Computed values

According to r2SCAN with spin–orbit coupling, LiP (P21/c) (remark: The undoped crystal's own electrons and holes change the coefficient by 10 μV/K or more up to 10¹⁸ per cm³ at 900 K, and the second set's often at heavier doping and lower temperature too. Those values hang on the gap, and on giving electrons and holes the same relaxation time. r2SCAN usually makes a gap too narrow. HSE06 gives these bands a gap of 1.49 eV) has a number density of carriers of each sign without doping at 600 K of 1.9e+15 cm^-3 and a number density of carriers of each sign without doping at 900 K of 1.5e+17 cm^-3.
At the r2SCAN and HSE06 level, SrLaMgRuO6 (Pc, monoclinic) shows a C44 of 85.9 GPa, a C55 of 85.4 GPa, a C66 of 76.4 GPa, a C15 of -5.2 GPa, a C25 of -1.4 GPa and a C35 of 2.0 GPa.
According to r2SCAN and r2SCAN+rVV10, Ba2ScAlSe5 (Cmc2_1, orthorhombic) has an optical permittivity ε_opt of 5.80, a lattice contribution to the permittivity ε_latt of 7.11, an index of refraction (n) of 2.41, an optical birefringence of 0.115, a sub-bandgap reflectance of 0.171 and an electronic polarizability of 36.9 Å³ per formula unit.
According to PBEsol with spin–orbit coupling, rock salt CdTe has a plasma frequency ωp of 4.2 eV, an rms Fermi velocity of 0.54 ×10⁶ m/s, an ω_log of 6.4 meV, an Allen–Dynes root-mean-square phonon frequency ω2 of 7.7 meV, an EPC constant λ × second moment of the phonon energy ⟨ω²⟩ of 60 meV² and a median phonon energy weighted by α²F(ω)/ω of 5.8 meV.